compound  symmetry  system  functional  remark  isotropic ¹⁷⁷Hf hyperfine coupling a [MHz]  axial ¹⁷⁷Hf hyperfine coupling b (A∥ = a + 2b) [MHz]
HfO2  Pca2_1, #29  Si_Hf, charge +1, spin 1/2, about C1 symmetry, nucleus: Hf with 7 O at 2.01 to 2.48 Å, 2.48 Å from the atom with the most spin  HSE06  the electron may be partly the host's own; the isotropic part lacks core polarization  -4.10  0.15
HfSiO4  I41/amd  Al on Si's site, charge 0, spin 1/2, about Cs symmetry, nucleus: Hf with 8 O at 2.09 to 2.35 Å, 2.35 Å from the atom with the most spin  PBEsol on HSE06 geometries  a lower, rearranged state exists; the isotropic part lacks core polarization  -7.73  -0.35